- BAs, ultrathin sheet: DFT-r2SCAN electron affinity (EA) 4.12 eV
- rhombohedral HfCaO$_{2}$F$_{2}$ [R3m], same cell size and shape as CaTiO$_{2}$F$_{2}$: WC computed minimum direct band gap 4.606 eV
- Fe5Co3 [Im-3m]: r2SCAN+rVV10 magnetization M 2.36 Bohr magnetons per atom
- trigonal PbSiSb$_{2}$ [P3m1], same cell size and shape as PbSiBi$_{2}$: DFT-PBE average DOS within approximately ±0.2 eV of the Fermi level 0.285 states/eV per atom, mean carrier speed at the Fermi energy 7.070 10⁵ m/s
- trigonal NbTiHfN$_{3}$ [P-3m1]: DFT (LDA) (remark: doubtful: it includes the strain energy of another functional's geometry) E$_{form}$ -1.94 eV per atom
- CoAg [P-6m2], -3.6% uniaxial strain along [11-20], other dimensions held: DFT (LDA) average DOS within approximately ±0.2 eV of the Fermi level 1.292 states/eV per atom, mean carrier speed at the Fermi energy 2.660 10⁵ m/s, DOS spin polarization near E$_{F}$ -75.50 %, max. atomic spin moment m$_{s}$ 1.589 Bohr magnetons, total energy per atom referenced to zero strain 17.61 meV atom⁻¹, axial stress under uniaxial loading (tensile positive) -12.61 GPa
- rhombohedral YLaGeI$_{2}$ [R3m], +3% equibiaxial strain in (0001), other strain components zero: PET-OMAD-S+D3(BJ) (machine-learned potential) total energy per atom referenced to zero strain 11.55 meV atom⁻¹, mean biaxial stress (tension positive) 1.827 GPa
- orthorhombic ordered MoS$_{1.5}$Se$_{0.5}$ [Pmn2$_{1}$], (010)-plane biaxial strain: +1.5%: PBE+D3(BJ) computed minimum direct band gap 1.102 eV